First-principles data

Task: estimate the PET-OMAD-S (machine-learned potential) result for Zr2CuSe4 (Fd-3m).
Answer: lowest optical phonon at the zone centre (negative if imaginary) 66.83 cm⁻¹

Task: estimate the DFT (LDA) result for B$_4$NbRe (P-6m2).
Answer: density of states within about 0.4 eV of the Fermi level 0.295 states/eV per atom

Q: What does rev-vdW-DF2 give for O$_4$Ru (C2/c) (under 4 GPa pressure)?
A: The mean electron effective mass is 3.10 m_e.

Task: estimate the DFT (LDA) result for As$_2$Cr$_3$Si$_4$ (C222) (keeping the V$_3$Si$_4$As$_2$ lattice).
Answer: density of states within about 0.2 eV of the Fermi level 0.739 states/eV per atom, spin polarisation near the Fermi level 21.94 % and largest spin moment on one atom 0.697 μB